* V3TiO8 (No. 10), (001) plane strained biaxially by +0.5%: r2SCAN lattice parameter along the a axis 4.583 Å, b lattice parameter 2.883 Å, c lattice constant 9.089 Å, density ρ 4.545 g/cm3, average nearest-neighbour interatomic distance 1.910 Å, shortest center-to-vertex distance in the O coordination polyhedron 1.883 Å
* In2Ga2SSe3 (P3m1), -1% biaxial strain in the (0001) plane: PBE+D3(BJ) lattice parameter along the a axis 3.812 Å, c lattice constant 16.28 Å, density ρ 5.170 g/cm3, average nearest-neighbour interatomic distance 2.532 Å, shortest center-to-vertex distance in the Se coordination polyhedron 2.490 Å, d_max from Se to its first coordination shell 2.613 Å